Simulation summary

compound	symmetry	system	method	remark	result	measured
LiNbO3-type lithium tantalate	-	(11-20) slab, slab thickness = 7.7 Å	PBE	-	ionization potential 7.08 eV	-
orthorhombic Li2AgAlN2	Pmn21, No. 31	-	HSE06@PBE	-	calculated smallest direct gap 1.485 eV	-
orthorhombic PdAuSn8	C222, No. 21	(010) slab, slab thickness = 11.5 Å	PBEsol	-	work function 4.09 eV	-
hexagonal Hf2ZrTa3N6	P-62m, No. 189	(10-10) slab, slab thickness = 4.6 Å	PET-OMat-S (machine-learned potential)	-	surface energy 2.16 J/m2	-
orthorhombic HfTiGe2Si2	F222, No. 22	(110) slab, slab thickness = 6.4 Å	r2SCAN	-	density of states within about 0.2 eV of the Fermi level 0.413 states/eV per atom	-
rhombohedral Al5PAs3Sb	R3m, No. 160	(11-20) slab, slab thickness = 4.0 Å	LDA	doubtful: it includes the strain energy of another functional's geometry	surface energy 0.74 J/m2	-
monoclinic Y2Sc3N5	C2/m, No. 12	neutral point defect V_Sc (site 1 of 2), 30-atom supercell	LDA	-	net spin moment of the cell 1.019 μB; largest spin moment on one atom 0.136 μB	-
hexagonal Mo3CrN4	P-6m2, No. 187	point defect Mn_Cr, 1/4 substitution	MACE-MPA-0 (machine-learned potential)	-	substitution energy 0.36 eV	-
trigonal Ga3PAsSb	P3m1, No. 156	(11-20) slab, slab thickness = 8.2 Å	LDA	doubtful: it includes the strain energy of another functional's geometry	surface energy 0.70 J/m2	-
AuCuSn2	Imm2	(010) surface, 10.7 Å film	PW91	-	calculated band gap 0.00 eV	-
LiSrSb	Pnma	(010) surface, 7.1 Å film	PBEsol	doubtful: it includes the strain energy of another functional's geometry	surface energy 0.76 J/m2	-
HfSiC2	R3m	neutral Hf-on-Si antisite, under +2.25% of biaxial strain in the (0001) plane (on the ordered crystal's own axes), 28-atom cell, from the pure elements	LDA	doubtful: it includes the strain energy of another functional's geometry	formation energy -1.23 eV	-
trigonal TaMo3S4Se4	P3m1, No. 156	point defect As_Se (site 2 of 4), with 8.33% arsenic	rev-vdW-DF2	doubtful: the average over energy may be far from the value at the Fermi level itself, and can even change the other way	density of states within about 0.4 eV of the Fermi level 0.319 states/eV per atom	-
cubic aluminum arsenide	-	-	PBE	-	lattice constant a 5.736 Å	a = 5.66 Å (298 K)
rhombohedral Al2PAs	R3m, No. 160	(11-20) slab, slab thickness = 11.9 Å	HSEsol	-	electron affinity 4.24 eV	-
In	Fm-3m	(110) surface, 8.5 Å film	PET-OMAD-S (machine-learned potential)	-	surface energy 0.46 J/m2	In (I4/mmm): mean surface energy 0.674 J/m² (high temperature, near melting point)
tetragonal RuCuAl2	P4/mmm, No. 123	neutral point defect Ru_Cu, 32-atom cell, chemical potentials of the pure elements	PBE	-	formation energy -1.13 eV	-
Ga2SeS	P3m1	sheet, 1 layer	HSE06	-	calculated band gap 3.17 eV	-
monoclinic NiPO3	C2/m, No. 12	atomically thin sheet, N = 2 layers	HSEsol	not the ground state; doubtful: the step to a band edge, which was taken from another method's bands, may not hold here	ionization potential 8.36 eV	-
tetragonal lithium thiophosphate	I-42m, No. 121	neutral point defect V_S, 32-atom supercell	AM05	-	calculated widest gap near the Fermi level 2.301 eV; calculated gap between filled and empty levels 2.301 eV	-
monoclinic BiSb3S2Te4	Cm, No. 8	(010) slab, slab thickness = 4.2 Å	PBE	-	ionization potential 4.70 eV	-
Hf3TaSi8	C222	neutral Hf vacancy (next to 2 Hf, 10 Si and 2 Ta), 24-atom cell	r2SCAN	-	mean outward shift of the defect site's first shell of neighbours -0.036 Å; largest shift of a host atom 0.235 Å	-
monoclinic HfSnSe4	C2/m, No. 12	-	PBE+D3(BJ)	-	lattice constant a 13.64 Å; lattice constant b 3.758 Å; lattice constant c 6.665 Å; density 6.754 g/cm³; mean distance to the nearest neighbour 2.690 Å; β of the conventional cell 118.0 °	-
orthorhombic IrGe	Pnma, No. 62	(010) slab, slab thickness = 7.1 Å	r2SCAN+SOC	-	work function 4.74 eV	-
orthorhombic NbWO4	Cmmm, No. 65	(100) slab, slab thickness = 14.0 Å	LDA	doubtful: it includes the strain energy of another functional's geometry	surface energy 1.82 J/m2	-
Al4PSbAs2	I-4	neutral As vacancy (site 2 of 2), 32-atom cell	MS2	-	net spin moment of the cell 1 μB; largest spin moment on one atom 0.037 μB	-
titanium monosilicide	-	thin (010)-oriented layer, thickness ≈ 8 Å, Ta substituted for the outermost Ti	LDA	-	work function 4.24 eV	-
tetragonal YB2C2	P4/mbm, No. 127	neutral point defect V_B, 40-atom cell, chemical potentials of the pure elements	r2SCAN	-	formation energy 2.65 eV	-
orthorhombic Ge2SSe	Pmc21, No. 26	atomically thin sheet, 1 monolayer	rVV10	-	electron affinity 3.43 eV	-
rhombohedral Bi5Sb3	R3m, No. 160	point defect Pb_Sb, 1/12 substitution	PET-OMAD-S (machine-learned potential)	-	substitution energy 0.23 eV	-
hexagonal ScHf5	P-62m, No. 189	point defect Ta_Sc, 1/6 substitution	PBEsol	-	density of states within about 0.4 eV of the Fermi level 0.862 states/eV per atom	-
Sn2GeSi3N8	Imm2	neutral Si-on-Sn antisite, 28-atom cell	HSE06@PBE	-	calculated widest gap near the Fermi level 2.726 eV; calculated gap between filled and empty levels 2.726 eV	-